Computed values

pair of neutral Na and Cr atoms in vacuum, lowest state found, referenced to the free atoms
functional: scalar-relativistic LDA
remark: not checked against measurements
interaction energy ΔE_int at 1 Å: 54.55 eV
interaction energy ΔE_int at 1.1 Å: 35.27 eV
interaction energy ΔE_int at 1.2 Å: 23.07 eV
interaction energy ΔE_int at 1.3 Å: 14.88 eV
interaction energy ΔE_int at 1.4 Å: 9.711 eV
interaction energy ΔE_int at 1.5 Å: 6.406 eV